Calculated properties

Ti3GeO8 in P2/m, V_O⁰ defect (site 4 of 4), 48-atom cell, μi = μi(pure element) by MACE-MPA-0+D3(BJ) (machine-learned potential) -> defect formation energy 4.2 eV
CoNi4Si10 in Immm, neutral Ni vacancy (site 1 of 2), 30-atom cell, from the pure elements by PBE -> defect formation energy 2.5 eV
WSe2 in P63/mmc, neutral W vacancy, under -4.5% of biaxial strain in the (0001) plane, 24-atom cell, Se-rich by rev-vdW-DF2 -> defect formation energy 2.8 eV
LiBO2 in P21/c, neutral O vacancy (4-fold site), 32-atom cell, from the pure elements by WC (remark: doubtful: it includes the strain energy of another functional's geometry) -> defect formation energy 6.5 eV
VNbO4 in Pmma, Vac_V⁰ defect, 24-atom cell, μi = μi(pure element) by r²SCAN (remark: doubtful: it includes the strain energy of another functional's geometry) -> defect formation energy 2.7 eV
YTh3 in Pm-3m, Th_Y⁰ defect, supercell of 32 atoms, under thorium-rich conditions by MACE-MPA-0 (machine-learned potential) -> defect formation energy 0.0 eV
tin dioxide in Pbca, Sn_i⁰ defect, supercell of 48 atoms, under tin-rich conditions by PW91 (remark: doubtful: it includes the strain energy of another functional's geometry) -> defect formation energy 5.2 eV
MgCd3Se2Te2 in Pm, V_Se⁰ defect (next to 4 Cd), 32-atom cell, μi = μi(pure element) by PBEsol -> defect formation energy 2.7 eV
W3MoS2Se6 in P3m1, V_Se⁰ defect (site 3 of 6), 36-atom cell, μi = μi(pure element) by PBE (remark: doubtful: it includes the strain energy of another functional's geometry) -> defect formation energy 2.4 eV
In2GaAlSb4 in Pm, Sb_i⁰ defect, 32-atom cell, μi = μi(pure element) by r²SCAN (remark: doubtful: it includes the strain energy of another functional's geometry) -> defect formation energy 2.3 eV
Mo2SSeTe2 in P3m1, neutral Cu interstitial, 24-atom cell, from the pure elements by PET-OMat-S+D3(BJ) (machine-learned potential) -> defect formation energy 1.1 eV
ordered Si0.5Ge0.5 in Cm, V_Ge⁰ defect (site 3 of 3), supercell of 32 atoms, under germanium-rich conditions by PBEsol -> defect formation energy 3.2 eV
calcium iridate in Cmcm, V_O⁰ defect (4-fold site), 30-atom cell, μi = μi(pure element) by PBE -> defect formation energy 3.5 eV
ordered Ge0.25Si0.75O2 in P2/m, V_Si⁰ defect (site 2 of 2), 48-atom cell, μi = μi(pure element) by LDA (remark: doubtful: it includes the strain energy of another functional's geometry) -> defect formation energy 14.4 eV
Hf2Mn in Fd-3m, neutral Hf vacancy (6-fold site), 24-atom cell, Hf-rich by PBEsol -> defect formation energy 3.1 eV
tungsten, B_i⁰ defect, 32-atom cell, μi = μi(pure element) by MS2 (remark: doubtful: it includes the strain energy of another functional's geometry) -> defect formation energy 2.1 eV